First-principles data

Q: What does ωB97M-V/C-PCM//B3LYP-D4 give for oxidative attack of aqueous HO2⁻ on the Ge–H bond of Ge(OH)3-H (3 further explicit waters, etchant at 1 mol/L, multistep oxidation) (remark: this method missed its lab check)?
A: The ΔG(separated reactants → reactant complex) at 25 °C is -11.5 kJ mol⁻¹, the G_rel of the 1st TS (forming Ge–O bond, 25 °C, zero at separated reactants) is 9.4 kJ mol⁻¹, the Gibbs free energy change for forming the intermediate adduct from the separated reactants at 25 °C is -16.1 kJ mol⁻¹ and the ΔG of the product complex vs. separated reactants (25 °C) is -380.6 kJ mol⁻¹.

Task: estimate the r2SCAN-D4/SMD//B3LYP-D4 result for the aqueous cleavage of the B-O bond of B(OH)2-OPO(OH)2 (a cluster model of borophosphosilicate glass) by acid hydrolysis with H3O⁺ (3 further explicit waters, etchant at 1 mol/L, associative path) (remark: this method missed its lab check; probably too high, as the hydronium must stay beside the bond).
Answer: ΔG(separated reactants → reactant complex) at 25 °C 2.7 kJ mol⁻¹, G_rel of the 1st TS (forming B–O bond, 25 °C, zero at separated reactants) 35.6 kJ mol⁻¹, free energy of intermediate 1 (adduct) at 25 °C with respect to the separated reactants 24.6 kJ mol⁻¹, Gibbs free energy change from the separated reactants to the second intermediate, an adduct, at 25 °C 28.0 kJ mol⁻¹, G_rel of the 3rd TS (B-O bond-breaking step, T = 25 °C, zero at isolated reactants) 37.2 kJ mol⁻¹ and ΔG of the product complex vs. separated reactants (25 °C) -4.5 kJ mol⁻¹

Q: What does PBE0-D3(BJ)/SMD//B3LYP-D4 give for the reaction in water of the H2PO4⁻ anion with the silicon nitride model compound Si(NH2)3-NHSiH3 to break the Si–N bond (3 further explicit waters, etchant at 1 mol/L, associative path) (remark: this method missed its lab check)?
A: The ΔG(separated reactants → reactant complex) at 25 °C is -0.2 kJ mol⁻¹, the G_rel of the 1st TS (forming Si–O bond, 25 °C, zero at separated reactants) is 28.6 kJ mol⁻¹, the free energy of intermediate 1 (adduct) at 25 °C with respect to the separated reactants is -21.9 kJ mol⁻¹, the Gibbs energy ΔG of transition state 2 (transfer of hydrogen) relative to the infinitely separated reactants at 25 °C is -15.7 kJ mol⁻¹, the Gibbs free energy change from the separated reactants to the second intermediate, an adduct, at 25 °C is -15.1 kJ mol⁻¹ and the G_rel of the 3rd TS (Si-N bond-breaking step, T = 25 °C, zero at isolated reactants) is 3.2 kJ mol⁻¹.

Q: What does ωB97M-V/SMD//B3LYP-D4 give for the aqueous cleavage of the Ge-F bond of [GeF5-F]²⁻ by OH⁻ (3 further explicit waters, etchant at 1 mol/L, dissociative path) (remark: this method missed its lab check; continuum solvation is poor at so high a charge)?
A: The ΔG(separated reactants → reactant complex) at 25 °C is 30.0 kJ mol⁻¹, the free-energy change at 25 °C from the separated reactants to the intermediate with the bond broken and the site left vacant is 134.0 kJ mol⁻¹ and the ΔG of the product complex vs. separated reactants (25 °C) is -3.9 kJ mol⁻¹.

Q: What does LC-ωPBE-D3(BJ)/SMD//B3LYP-D4 give for In–Sb bond cleavage in In(OH)2(H2O)-SbH2 (a cluster model of InSb) by OH⁻ in aqueous solution (3 further explicit waters, etchant at 1 mol/L, hydrolysis) (remark: this method missed its lab check; includes the metal's uptake of water; the metal may hold too few waters)?
A: The ΔG(separated reactants → reactant complex) at 25 °C is -30.5 kJ mol⁻¹, the Gibbs energy of the intermediate relative to the separated reactants (with the bond broken and no new group other than water on the metal, 25 °C) is 61.2 kJ/mol, the Gibbs energy ΔG of transition state 2 (transfer of hydrogen) relative to the infinitely separated reactants at 25 °C is 90.3 kJ mol⁻¹ and the ΔG of the product complex vs. separated reactants (25 °C) is 18.0 kJ mol⁻¹.

Q: What does r2SCAN-D4/SMD//B3LYP-D4 give for aqueous H2O2 oxidation of the Si-Ge bond in a Si(OSiH3)(GeH3)2-GeH3 cluster representing SiGe with a native oxide layer (3 further explicit waters, etchant at 1 mol/L, multistep oxidation) (remark: this method missed its lab check)?
A: The ΔG(separated reactants → reactant complex) at 25 °C is 28.9 kJ mol⁻¹, the Gibbs free energy change for forming the intermediate adduct from the separated reactants at 25 °C is 71.4 kJ mol⁻¹, the Gibbs energy of the second transition state relative to the separated reactants (Ge-O forms, Si-Ge breaks, O-O breaks and 2 H transfers, 25 °C) is 56.0 kJ/mol and the ΔG of the product complex vs. separated reactants (25 °C) is -416.8 kJ mol⁻¹.

Q: What does LC-ωPBE-D3(BJ)/SMD//B3LYP-D4 give for the oxidation of the Si-Si bond in the silicon cluster model Si(SiH3)2(OH)-SiH3 by H2SO5 in aqueous solution (3 further explicit waters, etchant at 1 mol/L, its parts already together, multistep oxidation) (remark: this method missed its lab check)?
A: The ΔG(separated reactants → reactant complex) at 25 °C is 13.0 kJ mol⁻¹, the ΔG‡(TS1) vs. separated reactants (Si–O formation + H transfer, 25 °C) is 80.1 kJ mol⁻¹, the Gibbs free energy change for forming the intermediate adduct from the separated reactants at 25 °C is 80.2 kJ mol⁻¹, the G(TS2) − G(separated reactants) for Si–O bond making, Si–Si and O–O bond breaking and H transfer at 25 °C is 105.8 kJ mol⁻¹ and the ΔG of the product complex vs. separated reactants (25 °C) is -504.1 kJ mol⁻¹.

Task: estimate the r2SCAN-D4/SMD//B3LYP-D4 result for Y–O bond cleavage in Y(OH)F(H2O)-OY(OH)2(H2O) (a cluster model of Y2O3) by H3PO4 in aqueous solution (3 further explicit waters, etchant at 1 mol/L, a path on which the metal first binds the new group) (remark: this method missed its lab check; includes the metal's uptake of water; the metal may hold too few waters; forms with a further bridge, which can be much lower, were left out).
Answer: ΔG(separated reactants → reactant complex) at 25 °C -124.3 kJ mol⁻¹, G_rel of the 1st TS (forming Y–O bond, 25 °C, zero at separated reactants) -114.9 kJ mol⁻¹, ΔG of the first intermediate (bond unbroken, new non-aqua ligand on the metal) vs. separated reactants at 25 °C -153.6 kJ mol⁻¹, relative free energy of TS2 at 25 °C (Y-O bond formation, separated reactants taken as zero) -149.3 kJ mol⁻¹, ΔG of the second intermediate vs. separated reactants (bond intact, new ligand other than H2O on the metal, 25 °C) -168.5 kJ mol⁻¹ and free energy of intermediate 3 with respect to the isolated reactants at 25 °C (bond not yet cleaved, metal bearing a new group other than water) -148.5 kJ mol⁻¹